Computed values

Calculations on surface-bound AlCl₃ on aluminum-terminated NiAl(100) with RPBE//rev-vdW-DF2 (remark: the same calculation in rev-vdW-DF2 missed its lab check) yield a binding energy to the surface (negative if bound) of -1.88 eV and a formation energy relative to Al(s), HCl(g) and H₂(g) of -4.77 eV.

Calculations on HCOOH on CH₂CHCHCH₂-precovered Mo(110) (1.8 CH₂CHCHCH₂/nm²) (supercell area of 1.12 nm²) with RPBE//rev-vdW-DF2 (remark: the same calculation in rev-vdW-DF2 missed its lab check on clean surfaces; the layer has a lower arrangement that the search missed) yield a binding energy to the surface (negative if bound) of -0.53 eV and a change in adsorbate binding energy from the clean surface (positive = weakened, negative = strengthened) of 0.14 eV.